First-principles data

With rigid-ion Morse (force field), we obtain for Ba3Sn2O7 (space group Cmmm) a volume of 15.0 Å^3/atom.
With r²SCAN, we obtain for ScRhPtIn (space group I-4m2, No. 119) a volume of 16.8 Å^3/atom.